Computed values

## TcF$_2$Cl$_2$ in #65, neutral Tc vacancy ($\mathrm{V_{Tc}}$), cell size N$_{atoms}$ = 30
r2SCAN+SOC results
electronic density of states near the Fermi level (within about 0.4 eV): 0.654 states/eV per atom

## Sc2Ni12P7 in P-6, neutral Sc vacancy (18-fold site), 42-atom cell
r2SCAN-L results
electronic density of states near the Fermi level (within about 0.4 eV): 0.564 states/eV per atom

## ZnCo$_2$Zr in #123
r2SCAN+rVV10 results
electronic density of states near the Fermi level (within about 0.4 eV): 0.301 states/eV per atom

## Cu$_6$Pd$_6$La in #12, neutral interstitial N ($\mathrm{N_{i}}$), cell size N$_{atoms}$ = 26
r2SCAN+SOC results
electronic density of states near the Fermi level (within about 0.4 eV): 0.391 states/eV per atom

## Ru$_2$Ag$_3$LiO$_6$ in #12
DFT (LDA) results
remark: doubtful: the run may have ended in a false, metastable or unconverged electronic or spin state
electronic density of states near the Fermi level (within about 0.4 eV): 0.731 states/eV per atom
spin polarization near E$_F$: -2.79 %
largest local spin magnetic moment μ$_{spin}$: 0.347 μB

## ZrAuAl2 in P4/mmm, Pt substituting for Au, 1 in 8
optB86b-vdW results
electronic density of states near the Fermi level (within about 0.4 eV): 0.407 states/eV per atom

## Sr2Cu4AsSb3 in P-4m2, neutral Cu vacancy (site 3 of 3), 30-atom cell
DFT-HSE06 results
electronic density of states near the Fermi level (within about 0.4 eV): 0.285 states/eV per atom

## Pd3AuSn2Sb6 in R-3, Cd substituting for Pd, 1 in 6
BLYP results
electronic density of states near the Fermi level (within about 0.4 eV): 0.472 states/eV per atom